| Crystal | Symmetry | Method | Shear modulus [GPa] | Young's modulus [GPa] |
|---|---|---|---|---|
| tetragonal ordered Hf0.5Ti1.5As | I4mm, #107 | r2SCAN meta-GGA | 71 | 184 |
| 1T-PtSe2 | P-3m1 | r2SCAN+D4 | 28 | 68 |
| tetragonal Rh23Nb8Li | P4/mmm, #123 | r2SCAN meta-GGA | 145 | 367 |
| tetragonal Ni12Fe3Ta | P4/mmm, #123 | r2SCAN meta-GGA | 106 | 274 |
| tetragonal Co2CeGe2 | I4/mmm, #139 | r2SCAN meta-GGA | 65 | 163 |
| cubic Ni6Y12Sb | Im-3, #204 | r2SCAN meta-GGA | 28 | 72 |
| Ra7Ca2Mn3V2O20 | R-3m | r2SCAN+U | 47 | 121 |
| ScZr3 | Pm-3m | r2SCAN+rVV10 | 35 | 92 |
| monoclinic RuMg31C48 | Cm, #8 | r2SCAN meta-GGA | 69 | 173 |
| orthorhombic CoScSi | Pnma, #62 | r2SCAN meta-GGA | 89 | 217 |
| tetragonal ScTe4 | P4/mcc, #124 | r2SCAN+rVV10 | 21 | 51 |
| Ca2PF | Pmmn | r2SCAN meta-GGA | 35 | 87 |